compound, case, theory, remark, stable charge q for E_V ≤ E_F ≤ E_C of Ge [e]
Ge dangling bond (Ge_3≡Ge•) with added H near the GeO₂/Ge(110) interface, 0.9 Å into the Ge from interface 1, HSE, one site in one model; shallow levels aren't counted; a lower structure may be missing, 0.00